Simulation summary

Task: estimate the optB88-vdW//r²SCAN+rVV10 result for an inhibitor layer of benzaldehyde (bound by benzaldehyde + H* → C7H7O*) on amorphous Si3N4 with 4.3 NH2 and 4.3 NH per nm² (1.16 nm² cell) (remark: r2SCAN+rVV10 missed its lab check on layers' densities and losses; one patch of a glass that a learned potential made; the slab has a lower form; this layer may not form).
Answer: θ_sat, until sites run out or further molecules gain over 0.5 eV less than the first 4.3 molecules per nm²

Q: What does RPBE//r²SCAN+rVV10 give for an inhibitor layer of pivalic acid (bound by tBuCOOH → C5H9O* + O* + ½ H2) on bare Mo(110) (1.54 nm² cell) (remark: r2SCAN+rVV10 missed its lab check on layers' densities and losses; the first product reacted further)?
A: The θ_sat, until sites run out or further molecules gain over 2.0 eV less than the first is 2.6 molecules per nm².

Q: What does RPBE//r²SCAN+rVV10 give for an inhibitor layer of tris(dimethylamino)(methyl)silane (bound by SiMe(NMe2)3 → SiC5H15N2* + C2H6N*) on bare tungsten(110) (1.48 nm² of surface per supercell) (remark: r2SCAN+rVV10 missed its lab check on layers' densities and losses)?
A: The θ_sat, until sites run out or further molecules gain over 1.7 eV less than the first is 0.7 molecules per nm².

Q: What does optB88-vdW//r²SCAN+rVV10 give for an inhibitor layer of HCOOH (bound by HCOOH + OH* → CHO2* + H2O) on amorphous SiO2 with 4.1 OH/nm² (1.45 nm² of surface per supercell) (remark: r2SCAN+rVV10 missed its lab check on layers' densities and losses; one patch of a glass that a learned potential made; the full layer is unfavourable at 200 °C and 100 Pa; the slab has a lower form)?
A: The θ_sat, until sites run out or further molecules gain over 0.6 eV less than the first is 4.1 molecules per nm².

Q: What does optB88-vdW//r²SCAN+rVV10 give for an inhibitor layer of trichloro(propyl)silane (bound by Si(nPr)Cl3 + H* → SiC3H7Cl2* + HCl) on amorphous Al2O3 with 7.2 OH/nm² (1.11 nm² of surface per supercell) (remark: r2SCAN+rVV10 missed its lab check on layers' densities and losses; one patch of a glass that a learned potential made; the slab has a lower form)?
A: The θ_sat, until sites run out or further molecules gain over 0.8 eV less than the first is 2.7 molecules per nm².

Q: What does r²SCAN+rVV10 give for an inhibitor layer of ethanol (bound by EtOH + OH* → C2H5O* + H2O) on hydroxylated ZrO2(-111) in the monoclinic phase, with 4.5 bridging OH/nm² (1.33 nm² of surface per supercell) (remark: this method missed its lab check on layers' densities and losses)?
A: The θ_sat, until sites run out or further molecules gain over 0.8 eV less than the first is 4.5 molecules per nm².

Q: What does r²SCAN+rVV10 give for an inhibitor layer of (dimethylamino)trimethylsilane (bound by SiMe3(NMe2) → SiC5H14N* + ½ H2) on clean TiN(100) (1.78 nm² of surface per supercell) (remark: this method missed its lab check on layers' densities and losses; its electronic state is in doubt; this layer may not form)?
A: The θ_sat, until sites run out or further molecules gain over 0.5 eV less than the first is 2.2 molecules per nm².

Q: What does r²SCAN+rVV10 give for an inhibitor layer of aniline (bound by aniline → C6H6N* + ½ H2) on bare copper(110) (1.08 nm² of surface per supercell) (remark: this method missed its lab check on layers' densities and losses)?
A: The θ_sat, until sites run out or further molecules gain over 0.9 eV less than the first is 3.7 molecules per nm².

Task: estimate the HSE06-D3(BJ)//r²SCAN+rVV10 result for an inhibitor layer of pinacolborane (bound by HBpin + H* → BC6H12O2* + H2) on amorphous HfO2 with 6.7 OH per nm² (1.19 nm² cell) (remark: r2SCAN+rVV10 missed its lab check on layers' densities and losses; one patch of a glass that a learned potential made; sensitive to the site; the full layer is bonded otherwise than a lone molecule).
Answer: θ_sat, until sites run out or further molecules gain over 1.1 eV less than the first 3.3 molecules per nm²

Q: What does rev-vdW-DF2//r²SCAN+rVV10 give for an inhibitor layer of methoxytrimethylsilane (bound by SiMe3(OMe) → SiC4H11O* + ½ H2) on bare ruthenium(0001) (1.57 nm² of surface per supercell) (remark: r2SCAN+rVV10 missed its lab check on layers' densities and losses; a molecule has in effect broken)?
A: The θ_sat, until sites run out or further molecules gain over 0.9 eV less than the first is 2.5 molecules per nm².